Si, aluminum-cobalt pair (Al_Si–Co_i), charge 0, spin 1, about C3v symmetry, nucleus: Si with 4 Si at 2.34 to 2.39 Å and 1 Co at 2.47 Å, 2.47 Å from the atom with the most spin, mean of 3 alike; r2SCAN on HSE06 geometries (remark: the isotropic part lacks core polarization); isotropic part of the ²⁹Si hyperfine tensor -9.01 MHz; anisotropic ²⁹Si hyperfine constant b (A∥ = a + 2b) 1.16 MHz
alpha-quartz SiO2 in P3_221, carbon dopant on a silicon site (CSi), charge +1, spin 1/2, about C1 symmetry, nucleus: Si with 4 O at 1.61 to 1.62 Å, 3.49 Å from the atom with the most spin; DD-PBE0 on HSE06 geometries (remark: the isotropic part lacks core polarization); isotropic part of the ²⁹Si hyperfine tensor 1.56 MHz; anisotropic ²⁹Si hyperfine constant b (A∥ = a + 2b) -0.42 MHz
4H-SiC, aluminum-vacancy pair (AlSi–VC), 4H polytype, charge 0, spin 1/2, on the hexagonal site of C and the quasi-cubic site of Si, about Cs symmetry, nucleus: Si with 4 C at 1.88 to 1.89 Å, 3.04 Å from the atom with the most spin, mean of 2 alike; PBEsol on HSE06 geometries (remark: the isotropic part lacks core polarization); isotropic part of the ²⁹Si hyperfine tensor -22.0 MHz; anisotropic ²⁹Si hyperfine constant b (A∥ = a + 2b) -1.75 MHz
β-Si3N4, titanium dopant on a silicon site (TiSi), charge -2, spin 1, about Cs symmetry, nucleus: Si with 4 N at 1.65 to 1.77 Å, 2.82 Å from the atom with the most spin; HSE (remark: the isotropic part lacks core polarization); isotropic part of the ²⁹Si hyperfine tensor -8.33 MHz; anisotropic ²⁹Si hyperfine constant b (A∥ = a + 2b) -0.54 MHz
sinoite (Si2N2O), aluminum dopant on a silicon site (AlSi), charge +1, spin 1, about C1 symmetry, nucleus: Si with 1 O at 1.60 Å and 3 N at 1.70 to 1.77 Å, 1.77 Å from the atom with the most spin; HSE (remark: the isotropic part lacks core polarization); isotropic part of the ²⁹Si hyperfine tensor 13.4 MHz; anisotropic ²⁹Si hyperfine constant b (A∥ = a + 2b) 0.27 MHz